{"formula": "HfTa2Nb3C6", "sg": "P4mm", "xc": "HSE06", "DOS near EF (about ±0.4 eV) [states/eV per atom]": 0.279}
{"formula": "MoTi5N6", "sg": "P-62m, #189", "xc": "BEEF-vdW", "DOS near EF (about ±0.4 eV) [states/eV per atom]": 0.468, "near-EF spin polarization [%]": 9.13, "highest spin magnetic moment among all atomic sites [μ_B]": 0.615}